compound, symmetry, functional, modulus of rigidity [GPa], Young's modulus E [GPa]
layered perovskite K₂SrTa₂O₇, -, r2SCAN, 61, 155
barium strontium titanium oxide (BaSr₂Ti₂O₇), I4/mmm, r2SCAN, 90, 225
cesium titanium sulfide (Cs₂TiS₃), Cmcm, r2SCAN, 13, 33
C2 La1 Li1 N4, P2₁/m, r2SCAN, 28, 75
terbium cobalt gallium germanide (TbCoGa₄Ge), P4/mmm, r2SCAN, 44, 115
Th3Pt4, R-3, r2SCAN, 28, 79
titanium vanadium oxide (TiV₃O₉), C2/m, r2SCAN+U, 54, 142
Rh2O3, R-3c, r2SCAN, 112, 293